{"compound": "cubic zinc(II) sulfide", "method": "r2SCAN+rVV10", "shear modulus [GPa]": 35, "Young's modulus [GPa]": 93, "experimental value": "shear modulus 31.5 GPa (cubic), Young's modulus 74.5 GPa (Cleartran grade)"}
{"compound": "indium rhodium oxide (In3RhO6)", "space_group": "Ia-3", "method": "evGW0", "computed band gap [eV]": 1.99}
{"compound": "LiLa2NbO6", "space_group": "P21/c", "method": "r²SCAN", "density [g/cm³]": 6.10, "energy above competing phases [meV/atom]": 5, "cohesive energy [eV/atom]": 6.61}
{"compound": "chalcopyrite silver aluminum disulfide", "space_group": "I-42d", "system": "Be replacing Al (Be_{Al})", "method": "r2SCAN+rVV10, against HSE06's band edges", "dopant acceptor level above the valence-band top [eV]": 0.59, "defect's deepest level, from the nearer band edge [eV]": 0.59}
{"compound": "As8BrGe15Te3", "space_group": "Pm-3n", "method": "r2SCAN+rVV10", "density [g/cm³]": 5.94, "cohesive energy [eV/atom]": 3.51, "states at Fermi level [per eV per atom]": 0.287}
{"compound": "ordered In0.8Al0.2As(211) slab", "space_group": "C2", "method": "r²SCAN", "surface energy [J/m²]": 0.62}
{"compound": "Pd-Pt-Au compound PdPt2Au2", "space_group": "C2/m", "method": "r²SCAN", "density [g/cm³]": 18.40, "energy above competing phases [meV/atom]": 41, "cohesive energy [eV/atom]": 4.46, "states at Fermi level [per eV per atom]": 0.94}
{"compound": "HfLuNO5Sr3(010) slab", "space_group": "Cc", "method": "r²SCAN", "surface energy [J/m²]": 1.03}
{"compound": "silver bismuth sulphide", "space_group": "Fd-3m", "method": "an optimally tuned hybrid with spin-orbit coupling", "computed band gap [eV]": 0.81, "experimental value": "AgBiS2 (phase not stated): optical gap 0.9 eV (reflectivity)"}
{"compound": "silicon(II) sulfide", "space_group": "Cmcm", "method": "HSE06", "computed least direct gap [eV]": 0.88}
{"compound": "titanium aluminum germanide (TiAlGe)", "space_group": "P4/nmm", "method": "r²SCAN", "net moment [μB per atom]": 0.00}
{"compound": "rhenium technetium iodide (Re2TcI9)", "space_group": "P21/m", "method": "HSE06", "computed band gap [eV]": 1.22}
{"compound": "BaBr2CaH4Sr", "space_group": "P4/nmm", "method": "HSE06", "computed least direct gap [eV]": 2.80, "computed band gap with spin-orbit coupling [eV]": 2.55}
{"compound": "Hf-Pd compound Hf5Pd3", "space_group": "P63/mcm", "system": "(21-30) surface", "method": "r²SCAN", "work function [eV]": 4.05}
{"compound": "barium bismuth oxide (Ba10Bi4O3)", "space_group": "I4/mmm", "method": "r2SCAN+rVV10", "energy of formation [eV per atom]": -1.74}
{"compound": "GaAsSe3", "space_group": "P3m1", "method": "r2SCAN+rVV10", "net moment [μB per atom]": 0.00}
{"compound": "LaAlSi", "space_group": "I41md", "method": "r²SCAN", "mean energy of a set of vacancies [eV]": 1.73}
{"compound": "manganese zirconium oxide (MnZrO4)", "space_group": "P2/c", "method": "HSE06", "computed least direct gap [eV]": 3.37}
{"compound": "Mn-Rh-Pd-Ga compound MnRhPdGa", "space_group": "I-4m2", "method": "r²SCAN", "bulk modulus [GPa]": 178}
{"compound": "MgNiGeO4", "space_group": "Imma", "method": "r2SCAN+U", "density [g/cm³]": 5.21, "energy above competing phases [meV/atom]": -9}
{"compound": "tin(II) tungstate", "space_group": "I41/amd", "method": "r²SCAN", "energy of formation [eV per atom]": -1.90, "experimental value": "SnWO4 (phase not stated): formation enthalpy -1163 kJ/mol (298 K)"}
{"compound": "calcium copper cobalt oxide (Ca7Cu16CoO32)", "space_group": "P1", "method": "r2SCAN+U", "shear modulus [GPa]": 58, "Young's modulus [GPa]": 153}
{"compound": "rhodium niobium oxide (RhNbO4)", "space_group": "P-421m", "method": "r²SCAN", "density [g/cm³]": 6.43, "energy above competing phases [meV/atom]": -25, "cohesive energy [eV/atom]": 5.93}
{"compound": "yttrium rhodium selenide (Y2RhSe)", "space_group": "R-3m", "system": "(10-14) surface", "method": "r²SCAN", "work function [eV]": 3.38}